First-principles data

transition-state theory on r2SCAN+rVV10 predicts that the reaction MoO2Cl2 → MoO2Cl* + Cl* at a full inhibitor layer of methanesulfonic acid (bound by MeSO3H → CH3SO3* + ½ H2; 5.9 per nm²) on clean (110) facet of Mo (10 Pa gas pressure, 1.54 nm² cell) (remark: not checked against measurements; from a constrained structure, not a true saddle; includes a rearrangement of the surface; the inhibitors move aside, over an unknown barrier; the product can fall back, so it assumes a further step that takes 1 s; the top may be a constrained point on the way into the layer; with estimated vibrations) has a log10 of the net turnover frequency in s⁻¹ at 250 °C, neglecting competing reactions of -16.7, a log10 of the net turnover frequency in s⁻¹ at 400 °C, neglecting competing reactions of -16.2 and a log10 of the net turnover frequency in s⁻¹ at 550 °C, neglecting competing reactions of -15.8.
transition-state theory on rev-vdW-DF2//r2SCAN+rVV10 (no better than guessing on published processes) predicts that the initial uptake of tetrakis(ethylmethylamido)hafnium with no inhibitor on bare W(110) versus amorphous Si3N4 with 4.3 NH2 and 4.3 NH per nm² (precursor at 10 Pa) (remark: this method missed its lab check on sticking probabilities; first steps on ideal surfaces, not a film's selectivity; one patch of a glass that a learned potential made; the slab has a lower form; this approach missed its lab check on selectivity; uptake on W(110) may be too high) has a log10[uptake rate on W(110) / uptake rate on Si3N4] at 150 °C of 2.2, a log10[uptake rate on W(110) / uptake rate on Si3N4] at 250 °C of 3.5 and a log10[uptake rate on W(110) / uptake rate on Si3N4] at 350 °C of 4.3.